DFT results

orthorhombic Au2SrSiSe4(1 0 0) surface in I222 (9.8 Å film) was studied in DFT-PBEsol, where its ionization energy equals 5.0 eV.
Within HISS, the (0 0 1) surface of monoclinic KTaO3 (KTO) in C2/c (10.5 Å film) is found to have an electron affinity of 1.8 eV.
Cr at the Al position in G-phase Al12Mn (1 in 24) was studied in DFT-r2SCAN (remark: doubtful), where its spin polarisation near the Fermi level equals 0.23 % and its largest spin moment on one atom equals 3.333 μB.
Within DFT-PBEsol, monoclinic Ni6PdFe3(1 0 0) surface in P2_1/m (12.6 Å film) is found to have a net magnetic moment of 1.3 μB/atom.
Within HISS, monoclinic MoScO4F(1 1 0) surface in C2/m (10.5 Å film) is found to have an ionization energy of 10.6 eV.
Within HSEsol, Pt at the Pd position (site 2 of 3) in orthorhombic Sn3GaPd4Y2 in C222 (1 in 12) is found to have a density of states within about 0.4 eV of the Fermi level of 0.399 states/eV per atom.
Within DFT-r2SCAN, hexagonal Ga3Pt2FeU3 in P-6 (remark: doubtful) is found to have a formation energy of -0.6 eV/atom.
Within r2SCAN+D3(BJ)-ATM, rhombohedral Nb2Zr2CN3(11-20) surface in R3m (6.4 Å film) is found to have a density of states within about 0.2 eV of the Fermi level of 0.418 states/eV per atom.
O at the N position (site 3 of 4) in tetragonal Ti5HfN6 in P4/mmm (1 in 24) was studied in HSE03, where its density of states within about 0.4 eV of the Fermi level equals 0.343 states/eV per atom.
Within DFT-PBEsol, Pb substituting for Ir in a sheet of IrSF (1 in 12) is found to have a net spin moment of the cell of 1 μB and a largest spin moment on one atom of 0.080 μB.
Within DFT-HSE06, orthorhombic yttrium nickelate(1 0 0) surface (8.2 Å film) is found to have a calculated band gap of 1.2 eV.
A neutral Ta-on-Al antisite in tetragonal TaTiAlO6 in P4_2nm (36-atom cell, from the pure elements) was studied in PET-OMat-S+D3(BJ) (machine-learned potential), where its formation energy equals 1.5 eV.